We ran HSE06 hybrid DFT on SbAsN6 (R3) and found that its formation energy is 1.2 eV per atom. When ScLi$_2$O$_6$Cl (R-3) is calculated with r2SCAN meta-GGA, the formation energy is -1.2 eV per atom. We ran r2SCAN meta-GGA on ordered ZnSe$_{0.25}$Te$_{0.75}$ (P4/mmm) and found that its formation energy is -0.3 eV per atom. When Na2TeCl4I2 (I4/m) is calculated with SevenNet-0+D3(BJ) (machine-learned potential), the formation energy is -1.2 eV per atom. We ran PET-OMAD-S (machine-learned potential) on Sc$_3$Na$_2$RbSe$_6$ (Cm) and found that its formation energy is -1.6 eV per atom. We ran DFT (PBEsol) on NiZrTi (I4mm) and found that its formation energy is -0.3 eV per atom. We ran r2SCAN meta-GGA on Ca2ScN3 (Immm) and found that its formation energy is -1.0 eV per atom. When TlBaSe$_6$I (P-6m2) is calculated with WC (remark: doubtful: it includes the strain energy of another functional's geometry), the formation energy is -0.5 eV per atom.